DFT results

## LiCaYBr6 (space group P-31c), Y on Ca's site, in the growth that favours it most
r2SCAN+rVV10 with HSE06 band edges results
remark: further charges may be stable
formation energy with Fermi level in mid gap: -0.97 eV

## Bi3Al5O12 (space group Ia-3d), interstitial H, in the growth that favours it most
r2SCAN with HSE06 band edges results
formation energy with Fermi level in mid gap: 1.09 eV

## 2H delafossite CuInO2, C atom occupying an O lattice site, at the chemical potential limit most favorable to the defect
r2SCAN with HSE06 band edges results
formation energy with Fermi level in mid gap: 6.53 eV

## magnesium zinc sulfide (MgZnS2) (space group P-4m2), antisite Mg on the Zn sublattice, at the chemical potential limit most favorable to the defect
r2SCAN with HSE06 band edges results
formation energy with Fermi level in mid gap: 0.00 eV

## MgGa2SiN4 (space group I-42m), H in an interstitial position, at the chemical potential limit most favorable to the defect
r2SCAN with HSE06 band edges results
formation energy with Fermi level in mid gap: 1.67 eV

## magnesium mercury cadmium selenide (Mg2HgCdSe4) (space group I-42m), H in an interstitial position, at the chemical potential limit most favorable to the defect
r2SCAN+rVV10 with HSE06 band edges results
formation energy with Fermi level in mid gap: 1.24 eV

## KBaYSi2O7 (space group P2_1/c), F atom occupying an O lattice site, 4e site at (0.26, 0.54, 0.63), most favorable growth conditions for the defect
r2SCAN with HSE06 band edges results
formation energy with Fermi level in mid gap: 0.22 eV

## stannite Cu2ZnGeSe4 (space group I-42m), vacant Ge site, at the chemical potential limit most favorable to the defect
r2SCAN with HSE06 band edges results
formation energy with Fermi level in mid gap: 3.10 eV

## InAsS3 (space group Pnma), F atom occupying a S lattice site, growth environment most conducive to this defect, lattice site 4c (0.0, 0.25, 0.88)
r2SCAN+rVV10 with HSE06 band edges results
remark: further charges may be stable
formation energy with Fermi level in mid gap: -0.16 eV

## strontium gallium tantalum oxide (SrGaTaO5) (space group C2/c), vacant O site, at (0.2, 0.44, 0.91), Wyckoff 8f, defect E_form minimized over allowed chemical potentials
r2SCAN with HSE06 band edges results
remark: further charges may be stable
formation energy with Fermi level in mid gap: 0.13 eV

## Y2Hf2O5Se2 (space group I4/mmm), Pm on Y's site, in the growth that favours it most
r2SCAN with HSE06 band edges results
formation energy with Fermi level in mid gap: -0.03 eV

## LaTa3O9 (space group C2/m), La vacancy, in the growth that favours it most
r2SCAN with HSE06 band edges results
formation energy with Fermi level in mid gap: 1.42 eV

## Sr2Zr7O16 (space group R-3), F on O's site, site 18f at 0.01 0.28 0.96, in the growth that favours it most
r2SCAN with HSE06 band edges results
remark: further charges may be stable
formation energy with Fermi level in mid gap: -1.04 eV

## BaCa2MgSi2O8 (space group P-3), H in an interstitial position, at the chemical potential limit most favorable to the defect
r2SCAN with HSE06 band edges results
formation energy with Fermi level in mid gap: 1.21 eV

## Hg2Ge2AsP3 (space group C2), vacant Hg site, at the chemical potential limit most favorable to the defect
r2SCAN with HSE06 band edges results
remark: further charges may be stable
formation energy with Fermi level in mid gap: 1.45 eV

## orthorhombic ZnSiN2 (space group Pna2_1), antisite Zn on the Si sublattice, at the chemical potential limit most favorable to the defect
r2SCAN with HSE06 band edges results
remark: further charges may be stable
formation energy with Fermi level in mid gap: 3.54 eV